compound & space group & system & functional & result \\
\hline
Pt₃Ni₃Mg₂ intermetallic & No. 47 & - & r2SCAN & longitudinal speed of sound in a polycrystal 4.742 km/s; transverse speed of sound in a polycrystal 2.525 km/s; elastic Debye temperature 351.8 K \\
ZrBi₃AuNa₂S₈ & No. 12 & - & WC & electron effective mass 0.24 m_e \\
CaPd₅AlGa intermetallic & No. 63 & - & r2SCAN & volume 16 Å³/atom \\
lanthanum iridium oxide (La₆IrO₁₂) & No. 148 & +3% (0001) biaxial strain, out-of-plane dimension fixed & HSE06 & onset of strong absorption (10 per μm) 2.766 eV; reflectance at 589 nm 16.36 %; refractive index at 589 nm 2.358; extinction coefficient at 589 nm 0.000; refractive index at 193 nm 2.481; extinction coefficient at 193 nm 0.685 \\
barium tantalum oxide (Ba₄Ta₂O₉) & No. 176 & pressure: 4 GPa & PBEsol & electron effective mass 1.00 m_e \\
tantalum tungsten molybdenum nitride (Ta₂WMoN₄) & No. 156 & - & LDA (VWN) & calculated band gap 0.0 eV \\
Mn2Co4GeSb & P4/mmm & - & PET-OMat-S (machine-learned potential) & bulk modulus 173 GPa \\
yttrium carbide (Y₃C₂) & No. 166 & pressure: 1.5 GPa & r2SCAN & volume 21 Å³/atom \\